First-principles data

| crystal | symmetry | functional | remark | net moment [μB/atom] |
|---|---|---|---|---|
| Mg5In6 | C2/m | DFT-r2SCAN | - | 0.00 |
| K10Cd4Si4S17 | R3c | r2SCAN+rVV10 | - | 0.00 |
| TbCrO4 | I41/amd | r2SCAN+rVV10 | 4f moments left out | 0.17 |
| Be5Al6O14 | P2_1 | DFT-r2SCAN | - | 0.00 |
| CaTaB4 | P6/mmm | DFT-r2SCAN | - | 0.00 |
| Zr3C2Te | P6_3/mmc | r2SCAN+rVV10 | - | 0.00 |
| Ni2BeAl | Fm-3m | DFT-r2SCAN | - | 0.00 |
| Fe2Al2SiB6 | Cmmm | DFT-PBEsol | the magnetic order is undecided | 0.00 |
| In3PS4 | I-43m | DFT-r2SCAN | - | 0.00 |
| Ho3Tm | P-6m2 | DFT-r2SCAN | 4f moments left out | 0.00 |
| Li6Pd5As | P-62m | DFT-r2SCAN | - | 0.00 |
| KBaP | Pnma | r2SCAN+rVV10 | - | 0.00 |
| CsGeSbS4 | P2_1 | r2SCAN+rVV10 | - | 0.00 |
| Sc3CCl3 | I4_132 | DFT-r2SCAN | - | 0.00 |
| KTaO3 | Pm-3m | DFT-HSE06 | - | 0.00 |
| Mg2Zn5Al2O14H14Br4Cl2F4 | P1 | r2SCAN+rVV10 | - | 0.00 |
| Mg2Ni3O8 | C2/m | r2SCAN+U | - | 0.00 |
| WO3 | P3 | DFT-r2SCAN | - | 0.00 |
| Bi3Te4 | R-3m | vdW-DF-cx | - | 0.00 |
| CuSbTeS | P3m1 | DFT-HSE06 | - | 0.00 |
| lanthanum hexaboride | Pm-3m | DFT-r2SCAN | - | 0.00 |
| DyCu2Al3 | P6/mmm | DFT-r2SCAN | 4f moments left out | 0.00 |
| PbCu2O2 | C2/c | r2SCAN+U | - | 0.00 |
| TiBeB | Imma | DFT-r2SCAN | - | 0.00 |